First-principles data

formula; space group; case; functional; ionization potential [eV]
Ni4Nb2O9; Pbcn; (101) surface, ending in O (out of 5 O) over O, Ni, 4 O (out of 5 O), Nb, Ni, Ni2Nb, 6 O, Ni2Nb, Ni, Nb and 5 O, from the bulk band edges; HSE06; 7.74
2H-barium manganite; P6₃/mmc; (213̄0)-oriented surface, O termination above O, Ba and O, from the bulk band edges; r2SCAN+U; 5.84
trigonal potassium hexafluorogermanate; -; (011̄1)-oriented surface, 2 F termination above F, from the bulk band edges; HSE06; 10.65
CaCrP2O7; P-1; (101) surface, ending in 2 O over Cr, from the bulk band edges; HSE06; 6.29
Sr₆HfO₈; Fm3̄m; (100)-oriented surface, Sr₂HfO₄ termination above O, from the bulk band edges; HSE06; 5.24
MoSeS; P-6m2; (0001) surface, ending in S over Mo, from the bulk band edges; r2SCAN+rVV10; 5.40
Mg₃CdO₄; Pmn2₁; (010)-oriented surface, MgCdO termination above O, from the bulk band edges; HSE06; 6.70
BaBi₂S₄; Cmcm; (100)-oriented surface, BaBi₂S₄ termination above BaBi₂S₄, from the bulk band edges; HSE06; 5.27
GaAl2As3; Cc; (010) surface, ending in GaAlAs2 over Al2As2, from the bulk band edges; HSE06; 5.65
Mg3Sn2O7; Cmc21; (110) surface, ending in O over Mg, from the bulk band edges; r2SCAN; 7.30
TcSbO₂F₈; P2₁/c; (010)-oriented surface, O (out of SbOF₂) termination above F, Tc, half a plane of O₂F₂, 2 F, 2 F, SbF₂ (out of SbOF₂) and SbOF₂, from the bulk band edges; r2SCAN+rVV10; 9.16
NiP2O6; C2/c; (11-1) surface, ending in O over Ni (out of NiO), O, PO, O, O, O, PO, P (out of PO) and O, from the bulk band edges; HSE06; 9.85